Compound	Space group	Functional	Result
TlSbH$_2$Cl$_8$	P$\bar{1}$	r²SCAN + spin-orbit coupling	spin splitting ΔE$_{VB}$ 0.00 meV; valence-band spin-splitting coefficient α 0.00 eV Å; conduction-band spin splitting 0.00 meV; k-linear conduction-band spin-splitting coefficient 0.00 eV Å
CsRb2PaO4	C2/m	r²SCAN + spin-orbit coupling	spin splitting ΔE$_{VB}$ 0.00 meV; valence-band spin-splitting coefficient α 0.00 eV Å; conduction-band spin splitting 0.00 meV; k-linear conduction-band spin-splitting coefficient 0.00 eV Å
CaSc2Te4	Cmcm	r²SCAN + spin-orbit coupling	spin splitting ΔE$_{VB}$ 0.00 meV; valence-band spin-splitting coefficient α 0.00 eV Å; conduction-band spin splitting 0.00 meV; k-linear conduction-band spin-splitting coefficient 0.00 eV Å
CsK$_2$Na$_3$Br$_6$	C2/m	r²SCAN + spin-orbit coupling	spin splitting ΔE$_{VB}$ 0.00 meV; valence-band spin-splitting coefficient α 0.00 eV Å; conduction-band spin splitting 0.00 meV; k-linear conduction-band spin-splitting coefficient 0.00 eV Å
C$_{21}$H$_{16}$N$_2$	P$\bar{1}$	r²SCAN + spin-orbit coupling	spin splitting ΔE$_{VB}$ 0.00 meV; valence-band spin-splitting coefficient α 0.00 eV Å; conduction-band spin splitting 0.00 meV; k-linear conduction-band spin-splitting coefficient 0.00 eV Å
C30H16N4	P-1	r²SCAN + spin-orbit coupling	spin splitting ΔE$_{VB}$ 0.00 meV; valence-band spin-splitting coefficient α 0.00 eV Å; conduction-band spin splitting 0.00 meV; k-linear conduction-band spin-splitting coefficient 0.00 eV Å
Ba$_8$RhP$_3$Br$_4$	R$\bar{3}$m	r²SCAN + spin-orbit coupling	spin splitting ΔE$_{VB}$ 0.00 meV; valence-band spin-splitting coefficient α 0.00 eV Å; conduction-band spin splitting 0.00 meV; k-linear conduction-band spin-splitting coefficient 0.00 eV Å
C$_{16}$H$_{32}$In$_2$N$_4$	P$\bar{1}$	r²SCAN + spin-orbit coupling	spin splitting ΔE$_{VB}$ 0.00 meV; valence-band spin-splitting coefficient α 0.00 eV Å; conduction-band spin splitting 0.00 meV; k-linear conduction-band spin-splitting coefficient 0.00 eV Å
C$_8$H$_5$NO	P2$_1$/c	r²SCAN + spin-orbit coupling	spin splitting ΔE$_{VB}$ 0.00 meV; valence-band spin-splitting coefficient α 0.00 eV Å; conduction-band spin splitting 0.00 meV; k-linear conduction-band spin-splitting coefficient 0.00 eV Å
C$_{12}$H$_{10}$CdCl$_2$N$_2$O$_6$	P2$_1$/c	r²SCAN + spin-orbit coupling	spin splitting ΔE$_{VB}$ 0.00 meV; valence-band spin-splitting coefficient α 0.00 eV Å; conduction-band spin splitting 0.00 meV; k-linear conduction-band spin-splitting coefficient 0.00 eV Å
Y$_2$Te$_3$	P$\bar{1}$	r²SCAN + spin-orbit coupling	spin splitting ΔE$_{VB}$ 0.00 meV; valence-band spin-splitting coefficient α 0.00 eV Å; conduction-band spin splitting 0.00 meV; k-linear conduction-band spin-splitting coefficient 0.00 eV Å
Sr$_3$Ag$_2$Sc$_2$O$_5$S$_2$	I4/mmm	r²SCAN + spin-orbit coupling	spin splitting ΔE$_{VB}$ 0.00 meV; valence-band spin-splitting coefficient α 0.00 eV Å; conduction-band spin splitting 0.00 meV; k-linear conduction-band spin-splitting coefficient 0.00 eV Å
Ba$_{11}$Cd$_6$Sb$_{12}$	C2/m	r²SCAN + spin-orbit coupling	spin splitting ΔE$_{VB}$ 0.00 meV; valence-band spin-splitting coefficient α 0.00 eV Å; conduction-band spin splitting 0.00 meV; k-linear conduction-band spin-splitting coefficient 0.00 eV Å
Rb$_2$CuRhBr$_6$	P$\bar{3}$m1	r²SCAN + spin-orbit coupling	spin splitting ΔE$_{VB}$ 0.00 meV; valence-band spin-splitting coefficient α 0.00 eV Å; conduction-band spin splitting 0.00 meV; k-linear conduction-band spin-splitting coefficient 0.00 eV Å
Nb$_3$SBr$_3$Cl$_4$	P3m1	r²SCAN + spin-orbit coupling	spin splitting ΔE$_{VB}$ 0.00 meV; conduction-band spin splitting 0.00 meV; k-linear conduction-band spin-splitting coefficient 0.06 eV Å
B2P2N2Br4Cl6	Cmce	r²SCAN + spin-orbit coupling	spin splitting ΔE$_{VB}$ 0.00 meV; valence-band spin-splitting coefficient α 0.00 eV Å; conduction-band spin splitting 0.00 meV; k-linear conduction-band spin-splitting coefficient 0.00 eV Å